Q: What does GGA-PBEsol give for PdPtSn2S8 (No. 2) (remark: doubtful: it includes the strain energy of another functional's geometry)?
A: The ΔE_mix vs. C2/m PdSnS4 and C2/m PtSnS4 is 0.181 meV/atom.